DFT results

Task: estimate the BEEF-vdW result for Au2CuSb4 (R-3m, no. 166).
Answer: enthalpy of formation 0.06 eV atom⁻¹

Q: What does r²SCAN+SOC give for MgTiAg4 (Cmmm)?
A: The enthalpy of formation is -0.05 eV atom⁻¹.

Task: estimate the SevenNet-l3i5 (machine-learned potential) result for Sc6SnGeO4 (C2/m, no. 12).
Answer: enthalpy of formation -2.04 eV atom⁻¹

Q: What does PET-OMat-S (machine-learned potential) give for Os2Ni9As (P4/mmm, no. 123)?
A: The enthalpy of formation is 0.10 eV atom⁻¹.

Task: estimate the DFT-HSE06 result for BaGe2Te3 (P-3m1, no. 164).
Answer: enthalpy of formation -0.59 eV atom⁻¹

Task: estimate the DFT-PBEsol result for NpCuSe2 (P21/c, no. 14).
Answer: enthalpy of formation -0.66 eV atom⁻¹

Task: estimate the SOGGA result for Co2PdSe4 (P1, no. 1) (P1 atomic arrangement) (remark: doubtful: it includes the strain energy of another functional's geometry).
Answer: enthalpy of formation -0.30 eV atom⁻¹

Q: What does DFT-r2SCAN give for NaCuZrS3 (Cmcm, no. 63)?
A: The enthalpy of formation is -1.43 eV atom⁻¹.